First-principles data

Task: estimate the DFT-PBEsol result for Li<sub>4</sub>RhAu<sub>6</sub>Ge<sub>6</sub> (Im-3m, no. 229).
Answer: density 10.37 g/cm³, energy above competing phases 12 meV/atom and states at Fermi level 0.29 per eV per atom

Q: What does r²SCAN+U give for NaCuO (I4/mmm) (temperature: 300)?
A: The lattice thermal conductivity along c at 300 K by the Boltzmann equation in r2SCAN+U is 5.38 W/(m K).

Q: What does DFT-r2SCAN give for the Ag<sub>3</sub>Cd<sub>3</sub>In (112) surface (I4mm, no. 107)?
A: The surface energy is 0.7 J/m2.

Task: estimate the r²SCAN+rVV10 result for Tl<sub>3</sub>TaS<sub>2</sub> (P-6m2, no. 187).
Answer: formation energy -0.7 eV/atom